Simulation summary

(101) face of alpha-cristobalite (SiO2) bearing 4.9 fluorine atoms per square nanometer, C atom (bonded to 3 H and Al; one of 2 alike) of intact adsorbed AlMe2Cl, adsorbed at an areal density of 0.61/nm² | HSE06 ΔSCF on r2SCAN+rVV10 geometries (remark: its lab check passed, but had no case like this) | C 1s BE (vs. E_vac of the adsorbate-free surface, one-point calibration to experiment): 289.13 eV
(0001)-oriented α-Al2O3 with its surface hydroxylated to 15.3 bridging OH per nm², C atom (bonded to 3 H and C; one of 4 alike) of intact adsorbed Zr(NEtMe)4, adsorbed at an areal density of 0.73/nm² | HSE06 ΔSCF on r2SCAN+rVV10 geometries (remark: its lab check passed, but had no case like this) | C 1s BE (vs. E_vac of the adsorbate-free surface, one-point calibration to experiment): 289.02 eV
clean monoclinic HfO2(-111) slab, C atom (bonded to 3 H and Si; one of 2 alike) of intact adsorbed SiMe2(NMe2)2, adsorbed at an areal density of 0.76/nm² | r2SCAN ΔSCF on r2SCAN+rVV10 geometries (remark: its lab check passed, but had no case like this; at best metastable, as a reacted form is lower) | C 1s BE (vs. E_vac of the adsorbate-free surface, one-point calibration to experiment): 289.56 eV
Ru(0001)-(2×2) with 0.25 ML of O in hcp sites, C atom (bonded to 3 H and N; C-N 1.40 Å; one of 3 alike) of intact adsorbed Al(NMe2)3, adsorbed at an areal density of 0.99/nm² | RPBE ΔSCF on r2SCAN+rVV10 geometries (remark: its lab check passed, but had no case like this) | C 1s XPS peak position on a Fermi-referenced binding-energy scale calibrated with one measured line: 284.99 eV
Si(100)-(2×1), with one H on each dimer atom, C atom (in C4H10AlO; bonded to 3 H and Al) of the adsorbed product of the step Si-H* + AlMe2(OiPr) → Si-AlMe(OiPr)* + CH4, coverage 0.85 per nm² | PBEsol ΔSCF on r2SCAN+rVV10 geometries (remark: its lab check passed, but had no case like this; the product may have lower forms) | C 1s BE (vs. E_vac of the adsorbate-free surface, one-point calibration to experiment): 288.44 eV